Calculated properties

compound, space group, system, method, remark, result
Ta5WC6, C2/m, "neutral Ta vacancy (site 3 of 3), 36-atom cell, from the pure elements", PBEsol, doubtful, defect formation energy 3.74 eV
Ag₆GeSO₈, I4₁/amd, "W on the Ag site (5-fold site), 1 in every 12 substituted", AM05, "doubtful: the moment doesn't fit the electron count, so bands are partly filled on this k-mesh", net magnetic moment of the simulation cell (spin only) 1.143 μB; highest spin magnetic moment among all atomic sites 0.607 μB